Simulation summary

Q: What does r²SCAN+rVV10 give for the band of the Si-O stretch of O bonded to Hf and Si (mixed with the Hf-O stretch of O bonded to Hf and Si; one mode per cell) at the reacting site after the step O-H* + Hf(MeCp)2Me(OMe) → O-Hf(MeCp)Me(OMe)* + MeCpH on SiO$_{2}$(101) (α-cristobalite, 4.9 single silanols/nm²) (1.6 nm² surface cell) (remark: such values missed their lab check in r2SCAN+rVV10; the product may have lower forms)?
A: The harmonic wavenumber is 1067 cm-1 and the harmonic wavenumber with D in place of H is 1065 cm-1.